{"formula": "gas-phase protolysis Ti(N(CH3)2)3Cp + CH3OH → Ti(N(CH3)2)2(CH3O)Cp + HN(CH3)2", "xc": "transition-state theory with Eckart tunneling on ωB97M-V//ωB97X-D3(BJ)", "remark": "this method missed its lab check on rates", "log10 of the reaction probability per collision (100 °C, high-pressure limit)": -9.6, "log10 of the reaction probability per collision (200 °C, high-pressure limit)": -9.0, "log10 of the reaction probability per collision (300 °C, high-pressure limit)": -8.6, "log10 of the reaction probability per collision (400 °C, high-pressure limit)": -8.3}
{"formula": "ligand-exchange pathway from InCl3 + SiF4 to InCl2F + SiClF3 in the gas phase", "xc": "transition-state theory with Eckart tunneling on ωB97M-V//ωB97X-D3(BJ)", "remark": "not checked against measurements; part of the path wasn't followed, so the barrier may be higher", "log10 of the reaction probability per collision (100 °C, high-pressure limit)": -13.9, "log10 of the reaction probability per collision (200 °C, high-pressure limit)": -11.2, "log10 of the reaction probability per collision (300 °C, high-pressure limit)": -10.0, "log10 of the reaction probability per collision (400 °C, high-pressure limit)": -9.2}
{"formula": "vapor-phase oxidative addition (OA) step Ru(CH2CHCHCH2)(CO)2 + CH3OH → RuH(CH2CHCHCH2)(CH3O)(CO)2", "xc": "transition-state theory with Eckart tunneling on ωB97M-V//ωB97X-D3(BJ)", "remark": "this method missed its lab check on rates; part of the path wasn't followed, so the barrier may be higher; may be far slower at low pressure", "log10 of the reaction probability per collision (100 °C, high-pressure limit)": -17.4, "log10 of the reaction probability per collision (200 °C, high-pressure limit)": -15.0, "log10 of the reaction probability per collision (300 °C, high-pressure limit)": -13.4, "log10 of the reaction probability per collision (400 °C, high-pressure limit)": -12.2}
{"formula": "gas-phase reaction MoO(NH2)2Cl2 + NH3 → MoO(NH2)3Cl + HCl", "xc": "transition-state theory with Eckart tunneling on ωB97M-V//ωB97X-D3(BJ)", "remark": "this method missed its lab check on rates; a lower saddle may exist", "log10 of the reaction probability per collision (100 °C, high-pressure limit)": -11.0, "log10 of the reaction probability per collision (200 °C, high-pressure limit)": -9.7, "log10 of the reaction probability per collision (300 °C, high-pressure limit)": -8.9, "log10 of the reaction probability per collision (400 °C, high-pressure limit)": -8.3}
{"formula": "gas-phase reaction SiBr3F + HF → SiBr2F2 + HBr", "xc": "transition-state theory with Eckart tunneling on ωB97M-V//ωB97X-D3(BJ)", "remark": "this method missed its lab check on rates", "log10 of the reaction probability per collision (100 °C, high-pressure limit)": -19.2, "log10 of the reaction probability per collision (200 °C, high-pressure limit)": -16.0, "log10 of the reaction probability per collision (300 °C, high-pressure limit)": -13.9, "log10 of the reaction probability per collision (400 °C, high-pressure limit)": -12.5}
{"formula": "gas-phase protolysis MoH2(EtCp)2 + CH3OH → MoH(CH3O)(EtCp)2 + H2", "xc": "transition-state theory with Eckart tunneling on ωB97M-V//ωB97X-D3(BJ)", "remark": "this method missed its lab check on rates", "log10 of the reaction probability per collision (100 °C, high-pressure limit)": -36.8, "log10 of the reaction probability per collision (200 °C, high-pressure limit)": -30.3, "log10 of the reaction probability per collision (300 °C, high-pressure limit)": -25.9, "log10 of the reaction probability per collision (400 °C, high-pressure limit)": -22.9}
{"formula": "the gas-phase ligand exchange WCl5 + GeH4 → WHCl4 + GeH3Cl", "xc": "transition-state theory with Eckart tunneling on ωB97M-V//ωB97X-D3(BJ)", "remark": "not checked against measurements; strong spin-orbit coupling is left out", "log10 of the reaction probability per collision (100 °C, high-pressure limit)": -13.7, "log10 of the reaction probability per collision (200 °C, high-pressure limit)": -11.6, "log10 of the reaction probability per collision (300 °C, high-pressure limit)": -10.2, "log10 of the reaction probability per collision (400 °C, high-pressure limit)": -9.2}
{"formula": "ligand-exchange pathway from ReF6 + Al(C2H5)3 to Re(C2H5)F5 + Al(C2H5)2F in the gas phase", "xc": "transition-state theory with Eckart tunneling on ωB97M-V//ωB97X-D3(BJ)", "remark": "not checked against measurements; strong spin-orbit coupling is left out", "log10 of the reaction probability per collision (100 °C, high-pressure limit)": -8.6, "log10 of the reaction probability per collision (200 °C, high-pressure limit)": -8.2, "log10 of the reaction probability per collision (300 °C, high-pressure limit)": -7.8, "log10 of the reaction probability per collision (400 °C, high-pressure limit)": -7.6}
{"formula": "gas-phase ligand exchange NiCl2 + Si(CH3)3(N(CH3)2) → Ni(N(CH3)2)Cl + SiCl(CH3)3", "xc": "transition-state theory with Eckart tunneling on ωB97M-V//ωB97X-D3(BJ)", "remark": "not checked against measurements; the pair may be trapped as a complex", "log10 of the reaction probability per collision (100 °C, high-pressure limit)": -9.9, "log10 of the reaction probability per collision (200 °C, high-pressure limit)": -9.1, "log10 of the reaction probability per collision (300 °C, high-pressure limit)": -8.5, "log10 of the reaction probability per collision (400 °C, high-pressure limit)": -8.0}
{"formula": "the gas-phase protolysis Ru(C2H5)Cp(CO)2 + HBr → RuCpBr(CO)2 + C2H6", "xc": "transition-state theory with Eckart tunneling on ωB97M-V//ωB97X-D3(BJ)", "remark": "this method missed its lab check on rates", "log10 of the reaction probability per collision (100 °C, high-pressure limit)": -12.9, "log10 of the reaction probability per collision (200 °C, high-pressure limit)": -11.2, "log10 of the reaction probability per collision (300 °C, high-pressure limit)": -10.0, "log10 of the reaction probability per collision (400 °C, high-pressure limit)": -9.1}
{"formula": "ligand-exchange pathway from Hf(C2H5)Cl3 + Zn(C2H5)2 to Hf(C2H5)2Cl2 + Zn(C2H5)Cl in the gas phase", "xc": "transition-state theory with Eckart tunneling on ωB97M-V//ωB97X-D3(BJ)", "remark": "not checked against measurements; a lower saddle may exist; part of the path wasn't followed, so the barrier may be higher; overstated, as the saddle lies below the reactants", "log10 of the reaction probability per collision (100 °C, high-pressure limit)": -6.7, "log10 of the reaction probability per collision (200 °C, high-pressure limit)": -6.7, "log10 of the reaction probability per collision (300 °C, high-pressure limit)": -6.7, "log10 of the reaction probability per collision (400 °C, high-pressure limit)": -6.7}
{"formula": "gas-phase reaction Si(OCH3)4 + CH3SH → Si(OCH3)3(SCH3) + CH3OH", "xc": "transition-state theory with Eckart tunneling on ωB97M-V//ωB97X-D3(BJ)", "remark": "this method missed its lab check on rates", "log10 of the reaction probability per collision (100 °C, high-pressure limit)": -24.6, "log10 of the reaction probability per collision (200 °C, high-pressure limit)": -20.6, "log10 of the reaction probability per collision (300 °C, high-pressure limit)": -17.9, "log10 of the reaction probability per collision (400 °C, high-pressure limit)": -16.1}
{"formula": "Al(N(CH3)2)3(g) + H(g) → Al(CH3NCH2)(N(CH3)2)2(g) + H2(g)", "xc": "transition-state theory with Eckart tunneling on ωB97M-V//ωB97X-D3(BJ)", "log10 of the reaction probability per collision (100 °C, high-pressure limit)": -3.3, "log10 of the reaction probability per collision (200 °C, high-pressure limit)": -2.9, "log10 of the reaction probability per collision (300 °C, high-pressure limit)": -2.7, "log10 of the reaction probability per collision (400 °C, high-pressure limit)": -2.5}
{"formula": "gas-phase reaction SnCl2F2 + HF → SnClF3 + HCl", "xc": "transition-state theory with Eckart tunneling on ωB97M-V//ωB97X-D3(BJ)", "remark": "this method missed its lab check on rates", "log10 of the reaction probability per collision (100 °C, high-pressure limit)": -11.2, "log10 of the reaction probability per collision (200 °C, high-pressure limit)": -9.7, "log10 of the reaction probability per collision (300 °C, high-pressure limit)": -8.7, "log10 of the reaction probability per collision (400 °C, high-pressure limit)": -8.0}
{"formula": "the gas-phase ligand exchange Rh(hfac)(CO)2 + Si2H6 → RhH(CO)2 + CF3C(O)CHC(CF3)OSiH2SiH3", "case": "hfac: hexafluoroacetylacetonate", "xc": "transition-state theory with Eckart tunneling on ωB97M-V//ωB97X-D3(BJ)", "remark": "not checked against measurements", "log10 of the reaction probability per collision (100 °C, high-pressure limit)": -20.1, "log10 of the reaction probability per collision (200 °C, high-pressure limit)": -17.0, "log10 of the reaction probability per collision (300 °C, high-pressure limit)": -15.0, "log10 of the reaction probability per collision (400 °C, high-pressure limit)": -13.6}
{"formula": "gas-phase ligand-exchange reaction Ti(CH3)Cl3 + SiH3N(CH3)2 → Ti(N(CH3)2)(CH3)Cl2 + SiH3Cl", "xc": "transition-state theory with Eckart tunneling on ωB97M-V//ωB97X-D3(BJ)", "remark": "not checked against measurements", "log10 of the reaction probability per collision (100 °C, high-pressure limit)": -11.7, "log10 of the reaction probability per collision (200 °C, high-pressure limit)": -10.7, "log10 of the reaction probability per collision (300 °C, high-pressure limit)": -10.0, "log10 of the reaction probability per collision (400 °C, high-pressure limit)": -9.5}
{"formula": "the gas-phase oxygen transfer Rh(acac)(cod) + N2O → RhO(acac)(cod) + N2", "case": "acac: acetylacetonate, cod: 1,5-cyclooctadiene", "xc": "transition-state theory with Eckart tunneling on ωB97M-V//ωB97X-D3(BJ)", "remark": "this method missed its lab check on rates; needs a change of spin, so may be far slower; a far lower saddle may exist", "log10 of the reaction probability per collision (100 °C, triplet path, high-pressure limit)": -27.0, "log10 of the reaction probability per collision (200 °C, triplet path, high-pressure limit)": -22.1, "log10 of the reaction probability per collision (300 °C, triplet path, high-pressure limit)": -18.8, "log10 of the reaction probability per collision (400 °C, triplet path, high-pressure limit)": -16.5}
{"formula": "gas-phase reaction Ru(OH)Cl3 + H2O → Ru(OH)2Cl2 + HCl", "xc": "transition-state theory with Eckart tunneling on ωB97M-V//ωB97X-D3(BJ)", "remark": "this method missed its lab check on rates", "log10 of the reaction probability per collision (100 °C, high-pressure limit)": -5.1, "log10 of the reaction probability per collision (200 °C, high-pressure limit)": -5.0, "log10 of the reaction probability per collision (300 °C, high-pressure limit)": -4.9, "log10 of the reaction probability per collision (400 °C, high-pressure limit)": -4.8}
{"formula": "vapor-phase oxidative addition (OA) step Ru(CH2CHCH2)2 + Si2H6 → Ru(CH2CHCH2)2(SiH3)2", "xc": "transition-state theory with Eckart tunneling on ωB97M-V//ωB97X-D3(BJ)", "remark": "this method missed its lab check on rates; in ωB97M-V at 300 °C it's limited by collisions, so only an upper bound; overstated, as the saddle lies below the reactants; may be far slower at low pressure", "log10 of the reaction probability per collision (100 °C, high-pressure limit)": 0.0, "log10 of the reaction probability per collision (200 °C, high-pressure limit)": 0.0, "log10 of the reaction probability per collision (300 °C, high-pressure limit)": 0.0, "log10 of the reaction probability per collision (400 °C, high-pressure limit)": 0.0}